r2SCAN+D3(BJ) predicts that AgTe2O5 in C2/c ((001) in-plane biaxial strain of +1.6%) has a cell length a of 12.75 Å, a b-axis lattice constant of 5.417 Å, a lattice constant c of 7.717 Å, a D_calc of 6.066 g/cm³, a mean nearest-neighbour distance of 1.919 Å and a largest O–ligand distance in the first coordination shell of 2.181 Å.